We ran r²SCAN+rVV10 on the reaction Mo(PhEt)2 → Mo(PhEt)* + PhEt (Mo(PhEt)2 = bis(ethylbenzene)molybdenum) on amorphous HfO2 film surface with an areal OH density of 6.7/nm² (1.19 nm² supercell) (remark: not checked against measurements; one patch of a glass that a learned potential made) and found that its reaction energy (from the separated reactants to the adsorbed products) is -0.11 eV, its reaction energy (from the separated reactants to the separated products) is 0.69 eV and its desorption energy of the gaseous product is 0.80 eV.